Computed values

Task: estimate the HSE06 hybrid DFT result for a FeMnBaP2(100) slab [I-4m2] (film thickness 7.6 Å) (remark: doubtful).
Answer: work function φ 3.43 eV

Q: What does optB86b-vdW give for an orthorhombic nickel monogermanide(001) slab [Pnma] (film thickness 11.5 Å)?
A: The work function φ is 4.62 eV.